zirconium dialuminide (space group P6/mmm, #191), -1.5% uniaxial strain along [1-100] by WC → average DOS within approximately ±0.2 eV of the Fermi level 0.387 states/eV per atom, mean Fermi velocity ⟨v_F⟩ 6.301 10⁵ m/s
MgYPt2Al2 (space group P-3m1, #164) by mBEEF → average DOS within approximately ±0.2 eV of the Fermi level 0.456 states/eV per atom
NiCu2 (space group P-3m1, #164), +2.25% uniaxial strain along [11-20] by DFT (r2SCAN) → average DOS within approximately ±0.2 eV of the Fermi level 0.574 states/eV per atom, mean Fermi velocity ⟨v_F⟩ 4.939 10⁵ m/s, strain energy 3.502 meV/atom, σ (uniaxial, tension positive) 4.057 GPa
Ta3VC2Si2 (space group Pm) by SOGGA (remark: doubtful: the average over energy may be far from the value at the Fermi level itself, and can even change the other way) → average DOS within approximately ±0.2 eV of the Fermi level 0.484 states/eV per atom
B20 manganese silicide, +0.75% biaxial strain in the (001) plane by v2-sregTM → average DOS within approximately ±0.2 eV of the Fermi level 0.487 states/eV per atom, spin polarization around the Fermi energy -79.80 %, largest local magnetic moment (spin contribution) 1.082 Bohr magnetons; vs lab value: unstrained MnSi (B20, P213): ordered moment 0.4 μB (for Mn, approximate, low-temperature helical phase)
BiSbAs2 (space group R3m, #160), -0.5% uniaxial strain along [1-100] by DFT (LDA) → average DOS within approximately ±0.2 eV of the Fermi level 0.215 states/eV per atom, strain energy 0.166 meV/atom, σ (uniaxial, tension positive) -0.372 GPa
LaAuZn2Sn (space group I4mm, #107) by LAK → average DOS within approximately ±0.2 eV of the Fermi level 0.385 states/eV per atom
NbNi2Si2 (space group I4/mmm, #139) by DFT (r2SCAN) → average DOS within approximately ±0.2 eV of the Fermi level 0.544 states/eV per atom, free-carrier plasma energy averaged over all directions 3.641 eV, basal-plane Drude plasma energy ħω_p 3.304 eV, c-axis unscreened plasma energy 4.234 eV, orientationally averaged ρλ figure of merit 14.57 10⁻¹⁶ Ω m², ρλ figure of merit for basal-plane transport 16.25 10⁻¹⁶ Ω m²